DFT results

high quartz (silicon dioxide); SevenNet-0 (machine-learned potential); relative energy vs. the P41212 polymorph: 10.90 meV/atom